Computed values

Calculations on CaP2O6N2H6 (P-3) (scheme: MBD-FI, parts: layers) with HSE06 without dispersion (on r2SCAN+rVV10's structures) yield an exfoliation energy per unit area from dispersion-uncorrected HSE06 of 84.6 meV/Å².

Calculations on AlPdTe2 (#164) (scheme: MBD-FI, parts: layers) with HSE06 without dispersion (on r2SCAN+rVV10's structures) yield an exfoliation energy per unit area from dispersion-uncorrected HSE06 of -0.2 meV/Å².